At the GGA-PBE level, GeSi2N4 (space group Pm, monoclinic) ((100) plane strained biaxially by -1.6%) shows an electron effective mass of 0.41 m0. At the GGA-PBE level, ZnCdC4N4S4 (space group I-4, tetragonal) (uniaxial strain ε = +2.4% along [001]) (remark: doubtful) shows an electron effective mass of 5.66 m0. At the GFN1-xTB (tight binding) level, GaB7N8 (space group Imm2, orthorhombic) (external pressure of 1.5 GPa) (remark: doubtful: the gap is so narrow that the bands may be inverted) shows an electron effective mass of 0.77 m0. According to GGA-PBE, Al4P2AsSb (space group Cm) (remark: doubtful) has an electron effective mass of 0.34 m0.